First-principles data

Task: estimate the DFT-PBEsol result for Fe5PtPdNi (Amm2) (+1% biaxial strain in the (001) plane).
Answer: lattice constant a 3.699 Å, lattice constant b 7.470 Å, lattice constant c 7.116 Å, density 10.80 g/cm³, mean distance to the nearest neighbour 2.556 Å and shortest distance from Pt to its first shell of neighbours 2.550 Å

Q: What does DFT-PBEsol give for Cr4NbGa3 (I4/mmm, #139)?
A: The volume is 14 Å³/atom.

Q: What does DFT-PBEsol give for ZnPb3S3Se (Pmmm, #47)?
A: The density of states within about 0.2 eV of the Fermi level is 0.046 states/eV per atom.

Q: What does rSCAN give for TiC (titanium carbide) (P6_3/mmc, #194) (remark: doubtful: it includes the strain energy of another functional's geometry)?
A: The energy relative to the rocksalt structure is 456.4 meV/atom.

Q: What does DFT-PBEsol give for CdGa4Sb4Se (R3m, #160) (-1.6% biaxial strain in the (0001) plane)?
A: The volume is 28 Å³/atom.

Q: What does M06-SX give for NbAg3 (P4/nmm, #129) (-1.5% uniaxial strain along [001])?
A: The calculated band gap is 0.0 eV.

Task: estimate the DFT (r2SCAN) result for KBiSn2O6 (R3, #146).
Answer: volume 14 Å³/atom

Task: estimate the hybrid DFT (HSE06) result for Fe5CoRh2 (I4/mmm) (-2.25% biaxial strain in the (001) plane, other dimensions held).
Answer: net magnetic moment 2.4 μB/atom

Task: estimate the SevenNet-0 (machine-learned potential) result for NiGe3S4 (Pmmm).
Answer: formation energy -0.1 eV/atom

Q: What does DFT (LDA) give for Mn2GeIn (P4/mmm, #123)?
A: The net magnetic moment is 0.9 μB/atom.

Q: What does GAM give for ordered ZrSe2.5S0.5 (Pm, #6)?
A: The mean electron effective mass is 0.43 m_e.

Task: estimate the DFT-PBEsol result for MnFeCoNi (I-4m2) (at 6 GPa).
Answer: density of states within about 0.2 eV of the Fermi level 1.140 states/eV per atom, mean Fermi velocity 2.556 10⁵ m/s, spin polarisation near the Fermi level 36.42 %, largest spin moment on one atom 1.814 μB, magnetocrystalline anisotropy (positive for an easy axis) 0.024 meV/atom and magnetocrystalline anisotropy per volume (positive for an easy axis) 0.378 MJ/m³